Calculated properties

HSE06 on r2SCAN geometries run on amorphous InGaZnO4 (cooled at 270 K/ps), Zn atom (bonded to 4 O; 2.86 Å from the defect) at an O vacancy (charge +2; the missing O was bonded to 1 In, 1 Ga and 2 Zn; nearest metals Ga at 2.2 Å, In at 2.4 Å, Zn at 2.7 Å, Zn at 2.9 Å and Ga at 3.3 Å) (remark: such values missed their lab check; a learned potential made the glass) finished: quadrupole coupling C_Q of ⁶⁷Zn = 23.9 MHz